Computed values

With DFT-r2SCAN, we obtain for MgNb₂Se₄ in C2/m (remark: metallic, and in good metals electrons carry most of the heat) a ratio of bulk to shear moduli (K/G) of 1.81, a longitudinal elastic wave velocity (vl) of 4.64 km/s, a shear sound velocity of 2.62 km/s, a mean acoustic wave velocity of 2.91 km/s, a TD of 315 K and a glass limit of κ_lat of 0.73 W/m·K.